We ran transition-state theory on PBE0-D3(BJ) on the gas-phase reaction Zn(NEtMe)2 + NH3 → Zn(NH2)(NEtMe) + HNEtMe (remark: not checked against measurements; the saddle lies below the separated products; the barrier from the reactants' complex may be much higher) and found that its log10 of the reaction frequency per molecule (s⁻¹) in 100 Pa of co-reactant at 200 °C is 2.4, its log10 of the reaction frequency per molecule (s⁻¹) in 100 Pa of co-reactant at 300 °C is 2.4 and its log10 of the reaction frequency per molecule (s⁻¹) in 100 Pa of co-reactant at 400 °C is 2.4.
When the gas-phase reaction ZrCp(NMe2)3 + H2O → ZrCp(NMe2)2(OH) + HNMe2 is calculated with transition-state theory on CCSD(T)//PBE0-D3(BJ) (remark: not checked against measurements; the reactants first form a complex; the barrier from the reactants' complex may be much higher), the log10 of the reaction frequency per molecule (s⁻¹) in 100 Pa of co-reactant at 200 °C is 2.0, the log10 of the reaction frequency per molecule (s⁻¹) in 100 Pa of co-reactant at 300 °C is 1.9 and the log10 of the reaction frequency per molecule (s⁻¹) in 100 Pa of co-reactant at 400 °C is 1.9.
When the gas-phase reaction WF6 + H2O → WF5(OH) + HF is calculated with transition-state theory on CCSD(T)//PBE0-D3(BJ) (remark: not checked against measurements; the barrier from the reactants' complex may be much higher), the log10 of the reaction frequency per molecule (s⁻¹) in 100 Pa of co-reactant at 200 °C is -6.2, the log10 of the reaction frequency per molecule (s⁻¹) in 100 Pa of co-reactant at 300 °C is -4.6 and the log10 of the reaction frequency per molecule (s⁻¹) in 100 Pa of co-reactant at 400 °C is -3.5.
We ran transition-state theory on CCSD(T)//PBE0-D3(BJ) on the gas-phase reaction SiMe(OMe)3 + NH3 → SiMe(NH2)(OMe)2 + MeOH (remark: not checked against measurements; the barrier from the reactants' complex may be much higher) and found that its log10 of the reaction frequency per molecule (s⁻¹) in 100 Pa of co-reactant at 200 °C is -13.1, its log10 of the reaction frequency per molecule (s⁻¹) in 100 Pa of co-reactant at 300 °C is -10.4 and its log10 of the reaction frequency per molecule (s⁻¹) in 100 Pa of co-reactant at 400 °C is -8.6.
We ran transition-state theory on ωB97M(2)//PBE0-D3(BJ) on the gas-phase reaction Zr(NMe2)4 + H2S → Zr(NMe2)3(SH) + HNMe2 (remark: not checked against measurements; the reactants first form a complex; the barrier from the reactants' complex may be much higher) and found that its log10 of the reaction frequency per molecule (s⁻¹) in 100 Pa of co-reactant at 200 °C is 2.1, its log10 of the reaction frequency per molecule (s⁻¹) in 100 Pa of co-reactant at 300 °C is 2.1 and its log10 of the reaction frequency per molecule (s⁻¹) in 100 Pa of co-reactant at 400 °C is 2.2.
We ran transition-state theory on CCSD(T)//PBE0-D3(BJ) on the gas-phase reaction SeH2 + NH3 → SeH(NH2) + H2 (remark: not checked against measurements; the barrier from the reactants' complex may be much higher) and found that its log10 of the reaction frequency per molecule (s⁻¹) in 100 Pa of co-reactant at 200 °C is -32.0, its log10 of the reaction frequency per molecule (s⁻¹) in 100 Pa of co-reactant at 300 °C is -25.9 and its log10 of the reaction frequency per molecule (s⁻¹) in 100 Pa of co-reactant at 400 °C is -21.6.
We ran transition-state theory on PBE0-D3(BJ) on the gas-phase reaction Zr(NEt2)4 + NH3 → Zr(NH2)(NEt2)3 + HNEt2 (remark: not checked against measurements; the barrier from the reactants' complex may be much higher) and found that its log10 of the reaction frequency per molecule (s⁻¹) in 100 Pa of co-reactant at 200 °C is -0.9, its log10 of the reaction frequency per molecule (s⁻¹) in 100 Pa of co-reactant at 300 °C is -0.5 and its log10 of the reaction frequency per molecule (s⁻¹) in 100 Pa of co-reactant at 400 °C is -0.1.
We ran transition-state theory on ωB97M(2)//PBE0-D3(BJ) on the gas-phase reaction Ge(OMe)4 + HF → GeF(OMe)3 + MeOH (remark: not checked against measurements; the barrier from the reactants' complex may be much higher) and found that its log10 of the reaction frequency per molecule (s⁻¹) in 100 Pa of co-reactant at 200 °C is -0.5, its log10 of the reaction frequency per molecule (s⁻¹) in 100 Pa of co-reactant at 300 °C is 0.0 and its log10 of the reaction frequency per molecule (s⁻¹) in 100 Pa of co-reactant at 400 °C is 0.4.
When the gas-phase reaction Ir(acac)(cod) + H2 → IrH(cod) + Hacac (acac: acetylacetonato, cod: 1,5-cyclooctadiene) is calculated with transition-state theory on PBE0-D3(BJ)//ωB97M-V (remark: not checked against measurements; the saddle lies below the separated products; oxidative addition wasn't searched), the log10 of the reaction frequency per molecule (s⁻¹) in 100 Pa of co-reactant at 200 °C is -8.2, the log10 of the reaction frequency per molecule (s⁻¹) in 100 Pa of co-reactant at 300 °C is -4.7 and the log10 of the reaction frequency per molecule (s⁻¹) in 100 Pa of co-reactant at 400 °C is -3.0.
We ran transition-state theory on r²SCAN-D4//PBE0-D3(BJ) on the gas-phase reaction HfCp2Me2 + HF → HfCpMe2F + CpH (remark: not checked against measurements; the barrier from the reactants' complex may be much higher) and found that its log10 of the reaction frequency per molecule (s⁻¹) in 100 Pa of co-reactant at 200 °C is -1.4, its log10 of the reaction frequency per molecule (s⁻¹) in 100 Pa of co-reactant at 300 °C is -0.6 and its log10 of the reaction frequency per molecule (s⁻¹) in 100 Pa of co-reactant at 400 °C is 0.0.
We ran transition-state theory on ωB97M-V//PBE0-D3(BJ) on the gas-phase reaction InMe2(OiPr) + H2O → InMe(OH)(OiPr) + CH4 (remark: not checked against measurements; the barrier from the reactants' complex may be much higher) and found that its log10 of the reaction frequency per molecule (s⁻¹) in 100 Pa of co-reactant at 200 °C is -4.6, its log10 of the reaction frequency per molecule (s⁻¹) in 100 Pa of co-reactant at 300 °C is -3.4 and its log10 of the reaction frequency per molecule (s⁻¹) in 100 Pa of co-reactant at 400 °C is -2.6.
When the gas-phase reaction Ti(OMe)4 + H2 → TiH(OMe)3 + MeOH is calculated with transition-state theory on ωB97M-V//PBE0-D3(BJ) (remark: not checked against measurements), the log10 of the reaction frequency per molecule (s⁻¹) in 100 Pa of co-reactant at 200 °C is -11.9, the log10 of the reaction frequency per molecule (s⁻¹) in 100 Pa of co-reactant at 300 °C is -9.1 and the log10 of the reaction frequency per molecule (s⁻¹) in 100 Pa of co-reactant at 400 °C is -7.2.